Simulation summary

Crystal	System	Theory	Median optical excitation energy [eV]
ilmenite-type calcium metastannate	under +0.75% shear between [1-100] and [11-20]	BEEF-vdW	8.771